Calculated properties

AmCl3 in P63/m, (0001) surface, 6.2 Å film
functional: DFT (PBEsol)
mean NN distance: 2.698 Å
height difference between the highest and lowest nuclei in the film: 4.522 Å
shortest interatomic distance: 2.651 Å

AgGaTe₂ (010) in P2₁/c, film 8.2 angstroms in thickness
functional: HSE06 hybrid DFT
mean NN distance: 2.630 Å
height difference between the highest and lowest nuclei in the film: 7.173 Å
shortest interatomic distance: 2.512 Å

RhCoZnAl (110) in F4̄3m, film 8.2 angstroms in thickness
functional: r2SCAN meta-GGA
mean NN distance: 2.508 Å
height difference between the highest and lowest nuclei in the film: 6.646 Å
shortest interatomic distance: 2.491 Å

LaBiO₂Se (010) in P2₁/m, film 8.1 angstroms in thickness
functional: HSE06 hybrid DFT
mean NN distance: 2.364 Å
height difference between the highest and lowest nuclei in the film: 6.098 Å
shortest interatomic distance: 2.111 Å